First-principles data

Compound  Space group  System  Functional  Remark  IP [eV]
Au2MgS4Si  Pmn21  atomically thin sheet, 1 layer  DFT (LDA)  -  5.59
GeSSnTe  Amm2  atomically thin sheet, 2 layers  DFT-HSE06  doubtful  4.52
wurtzite aluminum phosphide  P63mc  (10-10) face, 16.8 Å film  LAK  -  6.09
BrClCsTl  P4mm  (110) face, 3.4 Å film  HSE06@PBE  -  5.87
InN3Sc2  -  (001)-oriented slab, about 10 Å thick ({110} on the underlying cubic axes), with Al for the outermost Sc  DFT-PBE  -  4.82
AsHgK  P63/mmc  (11-20) face, 6.8 Å film  PBE+D3  -  3.86
AlCu2GaO4  P-3m1  (11-20) face, 5.9 Å film  DFT-PBE  -  4.86
BN  F-43m  (110) surface, 6.4 Å film  HSE06@PBE  -  7.51